Simulation summary

Q: What does r²SCAN+rVV10 give for wz-GaN with a cation-site Yb concentration of 25% (stress-free, single Ga$_{36}$Yb$_{12}$N$_{48}$ special quasirandom structure, collective polarization reversal through the hexagonal-BN-like intermediate) (remark: not checked against measurements)?
A: The activation barrier for ferroelectric switching is 299.8 meV per formula unit, the energy of the switched state referenced to the as-built state, dopants staying on the same sites is 7.6 meV per formula unit and the spontaneous polarization P$_{s}$ (half the switched charge along c) is 115.8 μC/cm².

Task: estimate the PBEsol result for Pca2₁ ZrO$_{2}$ with 9.38% Ce on the cation sites (no applied stress, one quasirandom Zr$_{29}$Ce$_{3}$O$_{64}$ supercell, lowest-energy route found for polarity inversion of 32 f.u., path unconstrained) (remark: not checked against measurements).
Answer: activation barrier for ferroelectric switching 22.6 meV per formula unit